r²SCAN predicts that Cl on C's site next to interstitial H in 4H-SiC (P63mc) (on the quasi-cubic site of C, net spin 0 μB at charge +2 and 1 μB at charge +1) (remark: depends on the cell's size; such energies were too low in their lab check) has a vertical emission energy if radiative (electron capture at charge +2) of 0.44 eV, a vertical photoionization energy (electron release from charge +1) of 1.48 eV, a vertical emission energy if radiative (hole capture at charge +1) of 1.13 eV and a vertical photoionization energy (hole release from charge +2) of 2.17 eV.